According to ωB97X-D3(BJ), gaseous NbCl5(SMe2)⁺ (doublet, in loosely held pieces, cation of: pentachloro(dimethyl sulfide)niobium) (remark: DFT may falsely share the charge between the ion's pieces) has a Hirshfeld charge on Nb of 0.76 e, a least positive chlorine partial atomic charge (Hirshfeld) of -0.16 e, a highest q_Hirshfeld among the Cl atoms of -0.05 e, a Nb Hirshfeld spin population of 0.01, a minimum Hirshfeld spin population on any Cl atom of 0.00 and a highest Hirshfeld atomic spin density on any Cl atom of 0.22.